[r2SCAN] W (Im-3m), ordered alloy with Pb on 1 of 16 W sites, neutral W15Pb cell of symmetry Pm-3m, in tension along [100], other stresses relaxed: transverse strain along [010] at 15% tensile strain = -4.9 %, transverse strain along [010] at 17.5% tensile strain = -5.8 %, transverse strain along [010] at 18.8% tensile strain = -6.2 %, transverse strain along [010] at 20% tensile strain = -6.8 %
[r2SCAN] cubic NbN (Fm3̄m), in tension along [211], other stresses relaxed (remark: in r2SCAN the structure is unstable, or nearly so, even before it's strained): transverse strain along [011̄] at 27.5% tensile strain = -4.6 %
[r2SCAN] cubic CdSe (F4̄3m), in tension along [110], other stresses relaxed: ε_trans (⊥ load, ⊥ [001]) at ε_axial = +1% = 0.0 %, ε_trans (⊥ load, ⊥ [001]) at ε_axial = +2.5% = 0.1 %, ε_trans (⊥ load, ⊥ [001]) at ε_axial = +5% = 0.3 %, ε_trans (⊥ load, ⊥ [001]) at ε_axial = +7.5% = 0.5 %, ε_trans (⊥ load, ⊥ [001]) at ε_axial = +10% = 0.9 %, ε_trans (⊥ load, ⊥ [001]) at ε_axial = +12.5% = 1.3 %
[r2SCAN] tetragonal TiAl (P4/mmm), L10 structure, in compression along [100], other stresses relaxed (remark: run without spin, though a magnetic state lies lower at the highest stress): ε_trans along [010] at ε_axial = −0.8% = 0.3 %, ε_trans along [010] at ε_axial = −2% = 0.7 %, ε_trans along [010] at ε_axial = −4% = 1.4 %, ε_trans along [010] at ε_axial = −6% = 2.1 %, ε_trans along [010] at ε_axial = −8% = 2.9 %, ε_trans along [010] at ε_axial = −10% = 3.7 %
[PBEsol] hexagonal Co (P6₃/mmc), in tension along [10-10], other stresses relaxed (remark: past the first instability in PBEsol): transverse strain along [1̄21̄0] at 12.5% tensile strain = -3.0 %, transverse strain along [1̄21̄0] at 15% tensile strain = -3.2 %, transverse strain along [1̄21̄0] at 17.5% tensile strain = -3.3 %, transverse strain along [1̄21̄0] at 20% tensile strain = -3.3 %, transverse strain along [1̄21̄0] at 22.5% tensile strain = -3.4 %, transverse strain along [1̄21̄0] at 25% tensile strain = -3.4 %
[r2SCAN] InP (F4̄3m), ordered substitutional alloy with Te occupying 1/8 of the P sites, neutral In8P7Te cell of symmetry F-43m, in tension along [111], other stresses relaxed: ε_trans (⊥ load, ⊥ [11̄0]) at ε_axial = +15% = -2.8 %, ε_trans (⊥ load, ⊥ [11̄0]) at ε_axial = +16.7% = -2.9 %, ε_trans (⊥ load, ⊥ [11̄0]) at ε_axial = +17.5% = -2.9 %, ε_trans (⊥ load, ⊥ [11̄0]) at ε_axial = +18.8% = -2.9 %, ε_trans (⊥ load, ⊥ [11̄0]) at ε_axial = +20% = -2.7 %
[r2SCAN] GaSb (F-43m), in compression along [111], other stresses relaxed (remark: past the first instability in r2SCAN): transverse strain perpendicular to the loading direction and to [11̄0] at 16% compressive strain = 4.7 %, transverse strain perpendicular to the loading direction and to [11̄0] at 18% compressive strain = 5.4 %, transverse strain perpendicular to the loading direction and to [11̄0] at 20% compressive strain = 6.4 %
[r2SCAN] Ru (P6₃/mmc), ordered substitutional alloy with Sb occupying 1/16 of the Ru sites, neutral Ru15Sb cell of symmetry P-6m2, in tension along [0001], other stresses relaxed (remark: run without spin, though a magnetic state lies lower at the highest stress): transverse strain along [21̄1̄0] at 10.9% tensile strain = -2.0 %, transverse strain along [21̄1̄0] at 12.5% tensile strain = -2.3 %